1. anatase-type IrO<sub>2</sub>: DFT-PBEsol N(E) within ~0.2 eV of E<sub>F</sub> 0.612 states/eV per atom, total energy with respect to the Pa-3 structure 228.3 meV atom⁻¹